When an O atom (bonded to 2 Si at 1.55 to 1.70 Å with an angle of 173°; 3.2 Å from the defect's centre; 5.7 Å into the amorphous SiO2 from the interface) at interstitial H (charge -1; 5.1 Å into the amorphous SiO2 from the interface) in a stack of (001)Si/SiO2 structure at 1.5% equibiaxial compressive strain is calculated with HSE06 (remark: one small model of the interface), the ground-state IAO charge of O is -0.93 e.

We ran HSE06 on an O atom (bonded to 1 Si at 1.61 Å, 1 Zn at 1.97 Å and 1 In at 2.37 Å; 5.7 Å from the defect's centre; 0.1 Å into the amorphous SiO2 from the interface) at an O vacancy with added H (charge +1; 1.0 Å into the amorphous InGaZnO4 from the interface) in a stack of a-SiO2 on a-InGaZnO4 (model 2) (remark: one small model of the interface; includes a wider rearrangement of the stack) and found that its ground-state IAO charge of O is -1.03 e.

When an O atom (bonded to 2 Si at 1.56 to 1.71 Å with an angle of 134°; 1.8 Å from the defect's centre; 5.9 Å into the amorphous SiO2 from the other interface) at an O vacancy (charge +2; 5.8 Å into the amorphous SiO2 from the interface) in a stack of o-Hf0.5Zr0.5O2(100) on a-SiO2 is calculated with HSE06 (remark: one small model of the interface; the alloy is an ordered stand-in), the ground-state IAO charge of O is -0.87 e.

When an O atom (bonded to 3 Al at 1.79 to 1.84 Å; 5.2 Å from the defect's centre; 3.1 Å into the amorphous Al2O3 from the interface at the Ga face (0001) of GaN) at an O vacancy (charge +2; 1.1 Å into the amorphous Al2O3 from the interface at the Ga face (0001) of GaN) in a stack of Al2O3 on GaN(0001) is calculated with HSE06 (remark: one small model of the interface; the glass has partly ordered; includes a wider rearrangement of the stack), the ground-state IAO charge of O is -0.89 e.

When an O atom (bonded to 2 Si at 1.60 Å with an angle of 158°; 4.2 Å from the defect's centre; 3.0 Å into the amorphous SiO2 from the SiO2/HfO2 interface nearest the channel's upper face) at a Si dangling bond (backed by two Si and one Ge) with added F (charge 0; 0.2 Å into the amorphous SiO2 from the Si0.5Ge0.5/SiO2 interface at the channel's upper face) in a stack of HfO2/SiO2 on Si0.5Ge0.5(001) strained to Si is calculated with HSE06 (remark: one small model of the interface; the alloy is an ordered stand-in), the ground-state IAO charge of O is -0.92 e.

When an O atom (bonded to 2 Si at 1.59 to 1.65 Å with an angle of 129°; 3.9 Å from the defect's centre; 3.3 Å into the amorphous SiO2 from the interface) at an N vacancy (charge +3; 0.6 Å into the GaN from the interface) in a stack of SiO2 on GaN(1-100) is calculated with HSE06 (remark: one small model of the interface; includes a wider rearrangement of the stack; atoms move off their sites), the ground-state IAO charge of O is -0.86 e.

We ran HSE06 on an O atom (bonded to 1 Si at 1.64 Å and 2 Hf at 2.30 to 2.31 Å; 3.3 Å from the defect's centre; 0.9 Å into the amorphous HfO2 from the interface) at interstitial H (charge +1; 0.9 Å into the amorphous SiO2 from the interface) in a stack of a-HfO2/a-SiO2 stack (remark: one small model of the interface) and found that its ground-state IAO charge of O is -0.89 e.

When an O atom (bonded to 2 Al at 1.71 to 1.74 Å with an angle of 123°; 0.3 Å into the amorphous Al2O3 from the interface) in a stack of overlayer of Al2O3 on (001)-oriented GaSb terminated by gallium atoms is calculated with HSE06 (remark: one small model of the interface), the ground-state IAO charge of O is -0.97 e.

We ran HSE06 on an O atom (bonded to 2 Zr at 1.90 to 2.00 Å with an angle of 120°; 2.4 Å from the defect's centre; 0.2 Å into the amorphous SiO2 from the interface) at interstitial H (charge -1; 2.5 Å into the amorphous SiO2 from the interface) in a stack of a-ZrO2/a-SiO2 stack (remark: one small model of the interface) and found that its ground-state IAO charge of O is -0.74 e.